1. HfTi2Ru3Al6 (Imm2): r2SCAN formation energy -0.61 eV atom⁻¹